| Formula | Space group | measured | Theory | Bulk modulus B0 [GPa] |
|---|---|---|---|---|
| GaNi4Fe3 | P4/mmm | - | r2SCAN | 189 |
| Mg2CaF6 | P-31m | - | r2SCAN | 82 |
| CaIrSn | Pnma | - | r2SCAN | 98 |
| Ga3IrN20O56 | P1 | - | r2SCAN | 11 |
| Bi2SbTe3 | P-3m1 | - | r2SCAN+rVV10 | 32 |
| BaGeS3 | P21/c | - | r2SCAN+rVV10 | 31 |
| ScHf2Sb | Cmcm | - | r2SCAN+rVV10 | 96 |
| La2Ni15Cu2 | R-3m | - | r2SCAN | 155 |
| Tl2Ba2CaCu2O8 | I4/mmm | bulk modulus 120 GPa (adiabatic) | r2SCAN | 90 |
| In2AgSc | P4/mmm | - | PBEsol | 81 |
| Pt4SeS3 | P-4m2 | - | r2SCAN+rVV10 | 142 |
| ScSbSe3 | R3m | - | r2SCAN+D4 | 35 |
| Au2Pt2Mg7 | I4/mmm | - | r2SCAN | 81 |
| Al2CoMn | I4/mmm | - | PBEsol | 155 |
| ScZr2N3 | C2/m | - | r2SCAN | 247 |
| RhTiAs | Pnma | - | LDA | 212 |
| Ho3GeSi4 | P-62c | - | PBEsol | 93 |
| Ni2CaF6 | Pbcn | - | r2SCAN | 86 |
| Zr5HfC5 | Cm | - | r2SCAN | 195 |
| Zn9Ni3Sm | C2/m | - | r2SCAN | 115 |
| Sc5S7 | P-1 | - | r2SCAN | 70 |
| SbB3O6 | C2 | - | r2SCAN | 59 |
| ZrHf3Sr24O32 | Pm-3m | - | r2SCAN | 94 |
| Zr2HfN3 | P-3m1 | - | r2SCAN+rVV10 | 273 |